Butanethiol adsorbed on low-cristobalite SiO$_{2}$(101) carrying 4.9 surface-bound Cl per nm² (lateral cell area 1.63 nm², under 10 Pa of gas) was studied in transition-state theory on optB88-vdW//r2SCAN+rVV10 (remark: not checked against measurements), where its log10 of the equilibrium fractional coverage by the intact molecule, ignoring reactions (250 °C) equals -8.1.